α-cristobalite SiO2(101) with single silanols (one OH per surface Si) at 4.9 per nm², reaction O-H* + Ni(EtCp)2 → O-Ni(EtCp)* + EtCpH (first ligand exchange), 1.63 nm² cell
functional: rev-vdW-DF2//r2SCAN+rVV10
remark: not checked against measurements
adsorption energy before reaction (negative if bound): -0.73 eV
energy of the separated products relative to the separated reactants: 0.28 eV
reaction energy at the most stable site found, from separated reactants to separated products: 0.33 eV
product-complex energy relative to the separated reactants (products adsorbed, not yet desorbed): -0.25 eV
product desorption energy: 0.54 eV

Cl-passivated Si(111), reaction SiH4(g) + Cl* → SiH3* + HCl(g) (exchange with a surface group; the two bonds swap partners) at a surface Si atom, 1.15 nm² cell
functional: rev-vdW-DF2//r2SCAN+rVV10
remark: not checked against measurements
reactant adsorption energy (negative if bound): -0.15 eV
reaction energy with reactants and products at infinite separation: 0.57 eV
reaction energy ΔE from non-interacting reactants to adsorbed products, desorption not included: 0.40 eV
gaseous product desorption energy: 0.17 eV